DFT results

formula; space group; system; theory; result
LaMoN3; P21/m; (001) in-plane biaxial strain of +2%; CHGNet 0.3.0 (machine-learned potential); average volume per atom 17.1 A^3/atom
In5Sb3As2; C2; -; DFT-PBEsol; bulk modulus K 47 GPa
ordered Sc2P0.5As0.5Bi; P2/m; -3% biaxial strain parallel to (010), zero out-of-plane strain; DFT-HSE06; calculated bandgap 0.00 eV
Ag2CdGeO3Se; Cm; -; DFT-HSE06; calculated bandgap 0.83 eV
CrInO4; P-3m1; -; DFT-HSE06; calculated bandgap 3.22 eV
Pb4Si7C; P3m1; -; PET-MAD-S 1.6 (machine-learned potential); lowest q = 0 optical phonon frequency ν_opt (minus sign if imaginary) 26.05 1/cm
Na2AgBiS4; P-42c; P-4 order with 67% unlike pairs; PET-OMAD-S (machine-learned potential); formation energy -0.40 eV atom⁻¹
Nb11Ta; Cmmm; -; DFT-PBEsol; lowest q = 0 optical phonon frequency ν_opt (minus sign if imaginary) 97.67 1/cm